## amorphous Al<sub>2</sub>O<sub>3</sub> with 7.2×10¹⁴ OH/cm², reaction nPrCOOH → C4H7O2* + H* (nPrCOOH = butanoic acid), slab cell with a surface area of 1.11 nm²
ωB97M-V//r2SCAN+rVV10 results
remark: r2SCAN+rVV10 missed its lab check on barriers; one patch of a glass that a learned potential made; the slab has a lower form
activation energy E<sub>a</sub> referenced to the adsorbed state: 0.06 eV
TS energy relative to separated reactants: -1.43 eV

## boron nitride (BN) (F-43m), V<sub>B</sub>, charge -2, spin 1/2, about C3v symmetry, nucleus: B with 4 N at 1.48 to 1.61 Å, 4.02 Å from the atom with the most spin, mean of 3 alike
HSE results
remark: in a test radical the isotropic part was over 25% off the all-electron value
principal ¹¹B hyperfine coupling constant of smallest magnitude: -0.35 MHz
intermediate-magnitude principal value of the ¹¹B hyperfine tensor: -0.62 MHz
¹¹B hyperfine tensor eigenvalue of largest magnitude: 1.64 MHz
core contribution to A<sub>iso</sub>(¹¹B): -0.10 MHz

## pristine tungsten (110) substrate, C atom (in C8H13Pt; bonded to H and 2 C) of reacted Pt(MeCp)Me3 (split into C8H13Pt (on W) and CH3 (on W)), at a coverage of 0.88/nm²
r2SCAN ΔSCF on r2SCAN+rVV10 geometries results
remark: not checked against measurements; other products may be lower
core-level C 1s binding-energy shift (relative to C bonded to H, 2 C and Pt in gaseous Pt(MeCp)Me3, 1.41, 1.43 and 2.33 Å from its heavy neighbours, after adding the adsorbate-free surface's work function): -1.67 eV
initial-state part of the C 1s shift (relative to C bonded to H, 2 C and Pt in gaseous Pt(MeCp)Me3, 1.41, 1.43 and 2.33 Å from its heavy neighbours, after adding the adsorbate-free surface's work function): 1.35 eV
final-state (screening) part of the C 1s shift (relative to C bonded to H, 2 C and Pt in gaseous Pt(MeCp)Me3, 1.41, 1.43 and 2.33 Å from its heavy neighbours, after adding the adsorbate-free surface's work function): -3.02 eV

## alpha-As2Te3 (C2/m), Ga on As's site, on the 4i site with 6 Te neighbours at a mean 2.88 Å, in the growth that favours it most, with chemical potentials relative to the elements of -0.98 eV for Ga and 0 eV for As
r2SCAN+rVV10 with HSE06 band edges results
remark: the defect may not keep this charge in a larger cell; not checked against measurements
defect formation energy of the -1 charge state for E<sub>F</sub> at the valence band edge: 1.32 eV

## amorphous HfO<sub>2</sub> with 6.7×10¹⁴ OH/cm², reaction CF3C2H4SH → C3H4F3S* + H* (by S-H scission), 1.19 nm² surface unit cell, gas-phase pressure of 10 Pa
transition-state theory on ωB97M-V//r2SCAN+rVV10 results
remark: r2SCAN+rVV10 missed its lab check on sticking probabilities; one patch of a glass that a learned potential made; with estimated vibrations
log10 of the surface reaction rate constant relative to the adsorbed state, k in s⁻¹, T = 250 °C: 11.7

## amorphous-phase InGaZnO<sub>4</sub>, O atom (bonded to 2 In and 2 Zn; 2.58 Å from the defect) at interstitial H (charge -1; as H on metal; nearest metals Ga at 1.8 Å, In at 2.0 Å, Zn at 2.3 Å, Ga at 2.9 Å and In at 3.2 Å)
r²SCAN results
remark: such values missed their lab check; a learned potential made the glass; usually not the lowest form at this charge; includes a lasting rearrangement of the glass
¹⁷O quadrupole coupling constant (C_Q): 1.03 MHz
asymmetry η<sub>Q</sub> of the quadrupole coupling tensor: 0.18

## HfB2 (P6/mmm), Cu on B's site, rich limits set by the pure elements or spontaneous vacancies, ignoring other compounds
optB86b-vdW on r2SCAN geometries results
remark: not checked against measurements; may not be converged with the cell's size
heat of solution of bulk copper at the Hf-rich limit: 0.95 eV
heat of solution of bulk copper at the B-rich limit: 2.51 eV

## CH<sub>3</sub>CH<sub>2</sub>OH(ads) on Mo(110)
r2SCAN+rVV10//rev-vdW-DF2 results
remark: the same calculation in rev-vdW-DF2 missed its lab check on binding energies
harmonic-oscillator adsorption free energy at 10 Pa, 200 °C: 0.16 eV
harmonic-oscillator adsorption free energy at 10 Pa, 300 °C: 0.41 eV
harmonic-oscillator adsorption free energy at 10 Pa, 400 °C: 0.66 eV

## In-Ga-Zn oxide (amorphous, 1:2:1 metal atomic ratio), In atom (with a share of the trapped electrons; neighbours O at 2.07, 2.11, 2.20, 2.23 and 2.32 Å; nearest metal In at 2.76 Å; 2.04 Å from the defect) at an O vacancy (charge 0; the missing O was bonded to 3 In; nearest metals In at 1.8 Å, In at 2.0 Å, In at 2.6 Å, Ga at 3.4 Å and Ga at 4.0 Å)
LAK on r2SCAN geometries results
remark: such values missed their lab check, which had only other elements; a learned potential made the glass; includes a lasting rearrangement of the glass
¹¹⁵In NQCC (C_Q): 203 MHz
asymmetry η<sub>Q</sub> of the quadrupole coupling tensor: 0.69

## amorphous oxide of In and Zn in the atomic ratio 1:5, O atom (bonded to 1 In and 3 Zn; 3.31 Å from the defect) at an O vacancy holding one H (charge +1; as H on metal; the missing O was bonded to 1 In and 4 Zn; nearest metals Zn at 1.8 Å, Zn at 2.2 Å, In at 2.2 Å, Zn at 2.6 Å and Zn at 2.7 Å)
HSE06 on r2SCAN geometries results
remark: such values missed their lab check; a learned potential made the glass; the sign means little, as η is near 1
¹⁷O quadrupole coupling constant (C_Q): -1.88 MHz

## In-Ga-Zn oxide (amorphous, 1:1:2 metal atomic ratio), Zn atom (bonded to 4 O; 3.91 Å from the defect) at an O vacancy holding one H (charge +1; as H on metal; the missing O was bonded to 1 In, 1 Ga and 2 Zn; nearest metals Zn at 1.9 Å, Ga at 1.9 Å, In at 2.2 Å, Zn at 2.4 Å and In at 3.4 Å)
r²SCAN results
remark: such values missed their lab check; a learned potential made the glass
⁶⁷Zn quadrupolar coupling constant C_Q: 17.4 MHz
asymmetry η<sub>Q</sub> of the quadrupole coupling tensor: 0.66

## surface obtained by adsorbing 0.6 HCl per nm² on the bare (111) face of bixbyite-structured In<sub>2</sub>O<sub>3</sub>, A = 1.78 nm² per surface cell
r2SCAN+rVV10 results
remark: from a provisional projection
initial mean ICOHP of intact In–O backbonds, surface In later bonded to 1 added Cl: -3.83 eV
⟨ICOHP⟩ of intact In–O backbonds, after modification, surface In with 1 added Cl: -3.52 eV